First-principles data

[rev-vdW-DF2] reaction Mo((CH3)3CN)2(N(CH3)2)2(g) + CH3CH(CH3)OH(g) → Mo(s) + 2 CH3C(CH3)NH(g) + CH3C(CH3)O(g) + 2 CH3NCH2(g) + 2 CH4(g) (remark: this method missed its lab check, putting depositions too far uphill): electronic energy change of the reaction, ΔE = 2.68 eV, free energy of reaction, ΔG_r, at 200 °C and a partial pressure of 1 bar for each gas = -1.61 eV, free energy of reaction, ΔG_r, at 300 °C and a partial pressure of 1 bar for each gas = -2.41 eV, free energy of reaction, ΔG_r, at 400 °C and a partial pressure of 1 bar for each gas = -3.20 eV
[r2SCAN+rVV10//rev-vdW-DF2] overall reaction W(C₆H₆)₂(g) + 18 CH₃CH(CH₃)OH(g) → W(s) + 18 CH₃C(CH₃)O(g) + 12 CH₄(g) (remark: this method missed its lab check, putting depositions too far uphill): electronic energy change of the reaction, ΔE = -1.70 eV, free energy of reaction, ΔG_r, at 200 °C and a partial pressure of 1 bar for each gas = -12.69 eV, free energy of reaction, ΔG_r, at 300 °C and a partial pressure of 1 bar for each gas = -14.63 eV, free energy of reaction, ΔG_r, at 400 °C and a partial pressure of 1 bar for each gas = -16.57 eV
[optB88-vdW//rev-vdW-DF2] the reaction Ir(C2H4)2(acac)(g) → Ir(s) + C2H4(g) + 5/2 C2H2(g) + 2 CO(g) + 3 H2(g), acac: acetylacetonate (remark: this method missed its lab check, putting depositions too far uphill): electronic energy change of the reaction, ΔE = 8.41 eV, free energy of reaction, ΔG_r, at 200 °C and a partial pressure of 1 bar for each gas = 2.11 eV, free energy of reaction, ΔG_r, at 300 °C and a partial pressure of 1 bar for each gas = 1.01 eV, free energy of reaction, ΔG_r, at 400 °C and a partial pressure of 1 bar for each gas = -0.09 eV
[r2SCAN+rVV10//rev-vdW-DF2] reaction Ni(acac)2(g) → Ni(s) + 5/2 C2H4(g) + 4 CO(g) + CH4(g), acac: acetylacetonate (remark: this method missed its lab check, putting depositions too far uphill): electronic energy change of the reaction, ΔE = 6.41 eV, free energy of reaction, ΔG_r, at 200 °C and a partial pressure of 1 bar for each gas = 0.95 eV, free energy of reaction, ΔG_r, at 300 °C and a partial pressure of 1 bar for each gas = -0.07 eV, free energy of reaction, ΔG_r, at 400 °C and a partial pressure of 1 bar for each gas = -1.07 eV